Computed values

When a Fe dopant on a Ni site (5-fold site) in orthorhombic Ni3MnSr2Ge4 in C222 (1 in 9) is calculated with r2SCAN, the DOS near E_F (about ±0.4 eV) is 0.563 states/eV per atom, the spin polarisation near the Fermi level is 0.17 %, the total spin magnetic moment of the cell is 12.71 Bohr magnetons and the largest atomic spin magnetic moment is 3.760 Bohr magnetons.
We ran r2SCAN on the (10-10) surface of Hf6ZnSn2 in P-62m (6.6 Å film) and found that its calculated VBM–CBM gap is 0.00 eV.
When a (001)-oriented monoclinic Hf4S surface in P2/c (5.7 Å film) is calculated with PBEsol, the specific surface energy is 1.97 J m-2.
When a (100)-oriented tetragonal FeCd4OSe4 surface in I-4 (4.5 Å film) is calculated with r2SCAN+rVV10, the largest atomic spin magnetic moment is 3.675 Bohr magnetons.
We ran HSE06 on monoclinic InScZn2K2Cl12 in C2 and found that its formation energy per atom is -1.68 eV atom⁻¹.
We ran PBEsol+DMFT on CuTa2O6 in P-1 (remark: not the ground state) and found that its largest persistent d-electron local moment in the paramagnet is 0.878 Bohr magnetons and its maximum short-time (τ = 0) d-shell moment is 0.953 Bohr magnetons.
We ran LDA on Ge substituting for Mo (site 2 of 2) in Zn3Mo2O9 in P21/m (1 in 4) and found that its total spin magnetic moment of the cell is 1.962 Bohr magnetons and its largest atomic spin magnetic moment is 0.556 Bohr magnetons.
When triclinic Sb2SnTe5 in P1 is calculated with MS-B86bl, the calculated VBM–CBM gap is 0.70 eV.
When a (001)-oriented orthorhombic InAgSr3 surface in Cmcm (5.6 Å film) is calculated with GAM, the vacuum work function is 2.67 eV.
When a (10-10)-oriented hexagonal RuV3Zr2 surface in P63/mmc (13.6 Å film) is calculated with SG4, the DOS near E_F (about ±0.2 eV) is 1.113 states/eV per atom.
When tetragonal InIr4Y5 in P4/mmm is calculated with rev-vdW-DF2 (remark: doubtful: it includes the strain energy of another functional's geometry), the formation energy per atom is -0.75 eV atom⁻¹.
When a Mg dopant on an In site (site 2 of 2) in orthorhombic AlIn4Sb5 in F222 (1 in 12) is calculated with HSE06, the substitution energy E_sub is 0.38 eV.